Calculated properties

| crystal | space group | theory | remark | relative total energy (Pmm2 phase taken as zero) [meV/atom] |
|---|---|---|---|---|
| Ta₂O₅ | Pmmn | AM05 | doubtful: it includes the strain energy of another functional's geometry | -41.17 |
| Pb₂ZrTiO₆ | R3m | DFT (PBEsol) | - | -2.65 |